{"compound": "Y₂TiIr₂", "space_group": "C2/c, no. 15", "method": "DFT-r2SCAN", "interband imaginary permittivity ε″ at 0.5 eV": 74, "interband imaginary permittivity ε″ at 0.75 eV": 53, "interband imaginary permittivity ε″ at 1 eV": 34, "interband imaginary permittivity ε″ at 1.25 eV": 27, "interband imaginary permittivity ε″ at 1.5 eV": 23, "interband imaginary permittivity ε″ at 2 eV": 18}
{"compound": "NaLuPdO3", "space_group": "C2/m", "method": "DFT-r2SCAN", "me* (DOS) [m_0]": 2.9, "effective density of states for electrons at T = 300 K [cm⁻³]": 1.2e+20, "energy separation to the next conduction band [eV]": 0.17, "effective mass of a hole (m*h) [m_0]": 1.2, "valence-band density-of-states effective mass [m_0]": 6.1, "valence band effective density of states Nv at 300 K [cm⁻³]": 3.8e+20}